First-principles data

- gadolinium oxide (Gd2O3) [Ia-3]: DFT-r2SCAN share of the heat-carrying phonons' scattering that is by four-phonon collisions at 300 K by the Boltzmann equation in r2SCAN 3.0 %
- ZnWN2 [P63mc], temperature: 300: DFT-r2SCAN share of the heat-carrying phonons' scattering that is by four-phonon collisions at 300 K by the Boltzmann equation in r2SCAN 10.6 %, free path beyond which half of the heat is carried at 300 K by the Boltzmann equation in r2SCAN 44.5 nm
- MnGe2O5 [Pnma], temperature: 300: DFT-r2SCAN share of the heat-carrying phonons' scattering that is by four-phonon collisions at 300 K by the Boltzmann equation in r2SCAN 9.2 %, free path beyond which half of the heat is carried at 300 K by the Boltzmann equation in r2SCAN 12.5 nm
- Mg3VS4 [I4/mmm], temperature: 300, grain: 20: r2SCAN+rVV10 share of the heat-carrying phonons' scattering that is by four-phonon collisions at 300 K by the Boltzmann equation in r2SCAN 12.7 %, free path beyond which half of the heat is carried at 300 K by the Boltzmann equation in r2SCAN 82.0 nm
- VW6O12 [R3], temperature: 300, grain: 50: DFT-r2SCAN share of the heat-carrying phonons' scattering that is by four-phonon collisions at 300 K by the Boltzmann equation in r2SCAN 1.9 %, free path beyond which half of the heat is carried at 300 K by the Boltzmann equation in r2SCAN 170.2 nm
- SrLaFe9Pt3InSb36 [P3], temperature: 300: DFT-r2SCAN share of the heat-carrying phonons' scattering that is by four-phonon collisions at 300 K by the Boltzmann equation in r2SCAN 18.0 %, free path beyond which half of the heat is carried at 300 K by the Boltzmann equation in r2SCAN 20.7 nm
- Pb8NiSi6O21 [R-3c], temperature: 300: DFT-r2SCAN share of the heat-carrying phonons' scattering that is by four-phonon collisions at 300 K by the Boltzmann equation in r2SCAN 20.0 %, free path beyond which half of the heat is carried at 300 K by the Boltzmann equation in r2SCAN 9.1 nm
- CsRb3Ir4Ta4O24 [Pmm2], temperature: 300: DFT-r2SCAN share of the heat-carrying phonons' scattering that is by four-phonon collisions at 300 K by the Boltzmann equation in r2SCAN 14.4 %, free path beyond which half of the heat is carried at 300 K by the Boltzmann equation in r2SCAN 4.7 nm